Computed values

- CoYGe2 (Cmcm): PBEsol + Boltzmann transport (remark: the same calculation in r2SCAN missed its lab check) ρ_ph along the a axis at 373 K 23.1 micro-ohm cm, ρ_ph along the b axis at 373 K 77.3 micro-ohm cm, ρ_ph along the c axis at 373 K 18.3 micro-ohm cm, direction-averaged phonon-limited resistivity at 373 K 27.1 micro-ohm cm
- MoPt2-type Pt2W: r²SCAN + Boltzmann transport (remark: this method missed its lab check) ρ_ph along the a axis at 373 K 11.7 micro-ohm cm, ρ_ph along the b axis at 373 K 24.7 micro-ohm cm, ρ_ph along the c axis at 373 K 46.5 micro-ohm cm, direction-averaged phonon-limited resistivity at 373 K 20.3 micro-ohm cm